Simulation summary

formula & space group & system & functional & remark & ΔE$_f$ [eV] \\
\hline
orthorhombic AlGa$_2$AsSb$_2$ & Imm2, orthorhombic & neutral antisite As on the Ga sublattice (As$_\text{Ga}$) (next to 4 Sb), vs. pure elements, 30 atoms/cell & PET-OMAD-S (machine-learned potential) & - & 1.24 \\
orthorhombic Ti$_3$HfCN & Amm2, orthorhombic & neutral Hf vacancy (V$_\text{Hf}$), vs. pure elements, 24 atoms/cell & PET-OMAD-S (machine-learned potential) & - & 4.32 \\
orthorhombic AlSc$_7$N$_8$ & Cmmm, orthorhombic & neutral Sc vacancy (V$_\text{Sc}$) (site 2 of 3), vs. pure elements, 32 atoms/cell & DFT (LDA) & - & 9.85 \\
tetragonal Mo$_2$PbCaO$_8$ & I$\bar{4}$, tetragonal & neutral H interstitial (H$_\text{i}$), vs. pure elements, 24 atoms/cell & r2SCAN+rVV10 & doubtful: it includes the strain energy of another functional's geometry & 1.01 \\
monoclinic Sb$_4$SSe$_3$I$_4$ & Pm, monoclinic & neutral Se vacancy (V$_\text{Se}$) (site 2 of 3), vs. pure elements, 24 atoms/cell & vdW-DF-cx & doubtful: it includes the strain energy of another functional's geometry & 1.55 \\
lithium aluminum nickel selenide LiAlNi4Se8 & I-4m2, tetragonal & neutral selenium-on-nickel antisite defect, 28-atom cell, from the pure elements & MACE-MPA-0 (machine-learned potential) & - & 1.63 \\
anti-CdI2-type silver(I) oxide & - & neutral O vacancy (V$_\text{O}$), 27-atom simulation cell, O-rich chemical potentials & SevenNet-l3i5 (machine-learned potential) & - & -0.90 \\
orthorhombic PZT 50/50 (Pb$_2$ZrTiO$_6$) & Pmm2, orthorhombic & neutral O vacancy (V$_\text{O}$) (next to 2 Zr), vs. pure elements, 30 atoms/cell & DFT (r2SCAN) & doubtful: it includes the strain energy of another functional's geometry & 5.64 \\
trigonal Mo$_2$W$_2$Se$_7$Te & P3m1, trigonal & neutral Se vacancy (V$_\text{Se}$) (site 5 of 7), vs. pure elements, 36 atoms/cell & PBE+D3(BJ) & - & 3.31 \\
trigonal Zn$_2$MgO$_3$ & P3m1, trigonal & neutral O vacancy (V$_\text{O}$) (site 5 of 6), vs. pure elements, 36 atoms/cell & revPBE & doubtful: it includes the strain energy of another functional's geometry & 3.19 \\
cubic Th$_3$Na & Pm$\bar{3}$m, cubic & neutral Th self-interstitial (Th$_\text{i}$), 32-atom simulation cell, Na-rich chemical potentials & r2SCAN+SOC & doubtful: it includes the strain energy of another functional's geometry & 0.24 \\
monoclinic SnGe$_4$SiN$_8$ & C2/m, monoclinic & neutral N vacancy (V$_\text{N}$) (next to 3 Ge and 1 Si), vs. pure elements, 28 atoms/cell & DFT (PBEsol) & - & 2.74 \\
trigonal Mo$_2$WNbS$_8$ & P3m1, trigonal & neutral S vacancy (V$_\text{S}$) (site 6 of 8), vs. pure elements, 36 atoms/cell & rev-vdW-DF2 & doubtful: it includes the strain energy of another functional's geometry & 3.38 \\
rhombohedral InBPSb & R3m, rhombohedral & neutral In vacancy (V$_\text{In}$), vs. pure elements, 28 atoms/cell & rSCAN & doubtful: it includes the strain energy of another functional's geometry & 2.62 \\
rhombohedral Zr$_2$Hf$_2$C$_3$N & R$\bar{3}$m, rhombohedral & neutral Hf vacancy (V$_\text{Hf}$), vs. pure elements, 32 atoms/cell & DFT (r2SCAN) & - & 7.06 \\
zinc-blende gallium antimonide & F$\bar{4}$3m, cubic & neutral Ga vacancy (V$_\text{Ga}$), 32-atom simulation cell, Ga-rich chemical potentials & DFT (PBEsol) & doubtful & 1.40 \\
trigonal PtSnS$_2$Se$_2$ & P3m1, trigonal & neutral Se vacancy (V$_\text{Se}$) (next to 3 Sn), vs. pure elements, 24 atoms/cell & SCAN & doubtful: it includes the strain energy of another functional's geometry & 1.26 \\
monoclinic CSi$_3$ & Pm, monoclinic & neutral O interstitial (O$_\text{i}$), 24-atom simulation cell, C-rich chemical potentials & r2SCAN+rVV10 & doubtful: it includes the strain energy of another functional's geometry & -3.43 \\
tantalum niobium molybdenum silicide TaNbMoSi6 & P2, monoclinic & neutral vacancy on the niobium sublattice, 36-atom cell, from the pure elements & DFT (r2SCAN) & doubtful: it includes the strain energy of another functional's geometry & 3.69 \\
hexagonal ZnAu & P6$_3$/mmc, hexagonal & neutral Au vacancy (V$_\text{Au}$), 32-atom simulation cell, Au-rich chemical potentials & DFT (PBEsol) & - & 1.19 \\
orthorhombic Ga$_2$AsBi & C222, orthorhombic & neutral Bi vacancy (V$_\text{Bi}$), -1.5% biaxial epitaxial strain on (110) (ordered-phase indexing), 32-atom simulation cell, elemental phases as reference & DFT (PBE) & doubtful & 1.29 \\
tau-Co$_{20}$Ti$_3$B$_6$ & - & neutral antisite B on the Co sublattice (B$_\text{Co}$) (14-fold site), vs. pure elements, 29 atoms/cell & DFT (PBE) & - & 1.04 \\
rhombohedral Sc$_4$AlN$_5$ & R$\bar{3}$m, rhombohedral & neutral O interstitial (O$_\text{i}$), vs. pure elements, 40 atoms/cell & DFT (PBE) & - & 0.83 \\
Sn2GeSe6 & C2/m & neutral Ge-on-Sn antisite, 27-atom cell, from the pure elements & PET-OMAD-S+D3(BJ) (machine-learned potential) & - & 0.64 \\